Computed values

[PBEsol+D3(BJ)] In4AsN2Sb (Pmm2) (remark: doubtful: it includes the strain energy of another functional's geometry): ΔE_mix vs. Pmm2 In4As3Sb and Pmm2 In4N3Sb = 130.2 meV per atom